TM predicts that Mg3MnSe2Te2 (R3m) (remark: not the ground state) has a harmonic mean of the directional hole effective masses of 0.379 m0 and a largest local magnetic moment (spin contribution) of 4.315 μB.

r²SCAN gives CaLaPdAu (F-43m, cubic) a formation energy of -0.8 eV/atom.

PBEsol on HSE06 bands + spin-orbit coupling predicts that TiSi3C4 (Amm2, orthorhombic) (+1.5% strain applied along the [010] axis) has a one-third of the trace of the electron mobility tensor at 300 K of 625.3 cm²/(V s) and an electron mobility μe in the loading direction at T = 300 K of 462.5 cm²/(V s).

PBEsol gives Ca2PdAgP2 (P-6m2, hexagonal) a bulk modulus B of 79 GPa.

GFN1-xTB (tight binding) predicts that InGaPAs (P3m1, trigonal) ((10-10) biaxial strain, ε = -0.8%) has a minimum optical phonon frequency ω_min at the Γ point (imaginary modes negative) of 24.45 cm^-1.

r²SCAN gives Sc3Li2Zn (P4/mmm, tetragonal) a bulk modulus B of 46 GPa.

r²SCAN gives Ti4Ir3PtGe4 (P-43m, cubic) a bulk modulus B of 174 GPa.

r2SCAN+rVV10 gives barium pernitride (BaN2) (I4/mmm, tetragonal) (lattice fixed to that of SrN2) a DOS near EF (about ±0.2 eV) of 0.471 states/eV per atom and an avg. Fermi velocity vF of 6.408 10⁵ m/s.